Calculated properties

CuIrSnS4 in Imma was studied in DFT-PBEsol (remark: doubtful), where its relative permittivity ε_r (electronic contribution, averaged over directions) equals 11.81, its lattice thermal conductivity at room temperature, averaged over x, y and z equals 8.670 W/m-K, its average lattice thermal conductivity of the isotopically pure crystal at room temperature equals 8.817 W/m-K and its direction-averaged n(0) equals 3.437.